Within DFT-PBEsol, the band of the bend of OH bonded to Si (mixed with the Si-O stretch of OH bonded to Si; motion of the slab's own bonds; one mode per cell) at the reacting site before the step O-SiMe3* + SiH2Cl2 → O-SiH2Cl* + SiMe3Cl (earlier: SiMe3(NMe2) binds at O-H and loses NMe2 as HNMe2) on α-cristobalite SiO₂(101) slab bearing 4.9 single silanols (≡Si-OH) per square nanometer of surface (cell area 1.6 nm²) (remark: not checked against measurements; rough, from few k-points) is found to have an infrared intensity per cell, sum of the two in-plane polarizations of 82 km/mol.